{"compound": "Mo3WCr9", "space_group": "No. 160", "method": "r2SCAN", "density of states within about 0.4 eV of the Fermi level [states/eV per atom]": 1.078, "energy of mixing from W4Cr9 and Mo4Cr9 in the R-3m structure [meV/atom]": 1.368}
{"compound": "NaLaNiWO6", "space_group": "No. 11", "system": "Ca_Na defect, site fraction 1/4", "method": "r2SCAN0", "theoretical widest gap near the Fermi level [eV]": 3.579, "theoretical gap between filled and empty levels [eV]": 1.048, "net spin moment of the cell [μB]": 7, "largest spin moment on one atom [μB]": 1.790}
{"compound": "Sc4Ge2O", "space_group": "No. 139", "system": "In_Ge defect, site fraction 1/10", "method": "r2SCAN", "density of states within about 0.4 eV of the Fermi level [states/eV per atom]": 0.741}
{"compound": "V3Mo2Ru", "space_group": "No. 123", "system": "(101) facet, 11.4 Å slab", "method": "MGGAC", "work function [eV]": 3.88}
{"compound": "PtNb2S4Se2", "space_group": "No. 12", "system": "Pt_S× defect (next to 3 Nb), supercell size: 27 atoms", "method": "mTASK", "density of states within about 0.4 eV of the Fermi level [states/eV per atom]": 0.119}
{"compound": "CaRh2GaGe", "space_group": "No. 107", "system": "(100) facet, 4.2 Å slab", "method": "MACE-MPA-0 (machine-learned potential)", "surface energy [J/m²]": 1.24}
{"compound": "CoNi2Cu5", "space_group": "Pm", "system": "neutral Ni vacancy (next to 1 Co, 7 Cu and 4 Ni), 32-atom cell", "method": "PBEsol", "density of states within about 0.4 eV of the Fermi level [states/eV per atom]": 0.807, "spin polarisation near the Fermi level [%]": -46.40, "net spin moment of the cell [μB]": 8.954, "largest spin moment on one atom [μB]": 1.679}
{"compound": "CaHOAt", "space_group": "No. 12", "system": "(010) facet, 6.2 Å slab", "method": "PBEsol", "ionization potential [eV]": 5.53}
{"compound": "NbRu3Si2", "space_group": "No. 123", "system": "Ru_Si× defect, supercell size: 24 atoms", "method": "PBEsol", "remark": "doubtful", "density of states within about 0.4 eV of the Fermi level [states/eV per atom]": 0.614}
{"compound": "Ca2PdAu", "space_group": "Fm-3m", "system": "(110) surface, 5.0 Å film", "method": "BEEF-vdW", "work function [eV]": 2.80}
{"compound": "Nb4N5", "space_group": "No. 87", "system": "P_N defect (5-fold site), site fraction 1/20", "method": "r2SCAN", "density of states within about 0.4 eV of the Fermi level [states/eV per atom]": 0.241}
{"compound": "LiNbO3-type nickel(II) titanate", "system": "As_O defect, site fraction 1/24", "method": "HSE06", "remark": "not the ground state", "theoretical widest gap near the Fermi level [eV]": 1.398, "theoretical gap between filled and empty levels [eV]": 1.398, "net spin moment of the cell [μB]": 15, "largest spin moment on one atom [μB]": 1.741}
{"compound": "Hf2O", "system": "slab cut parallel to the (001) plane, with a thickness of about 8 Å", "method": "PBEsol", "theoretical band gap [eV]": 0.00}
{"compound": "NbRu3", "space_group": "P63/mmc", "system": "(0001) surface, 8.7 Å film", "method": "r2SCAN", "density of states within about 0.2 eV of the Fermi level [states/eV per atom]": 0.919}
{"compound": "PbCdS2", "space_group": "No. 8", "system": "Bi_Pb defect (site 2 of 3), 8.33% Bi doping", "method": "r2SCAN", "lattice constant a [Å]": 21.01, "lattice constant b [Å]": 4.027, "lattice constant c [Å]": 7.023, "mean distance from the doped site to its 6 nearest neighbours [Å]": 2.826, "change in volume per atom [%]": 0.094}
{"compound": "In7P4As2Sb", "space_group": "No. 44", "system": "Sn_In defect (site 6 of 7), site fraction 1/14", "method": "LDA", "remark": "doubtful: it includes the strain energy of another functional's geometry", "substitution energy [eV]": 0.97}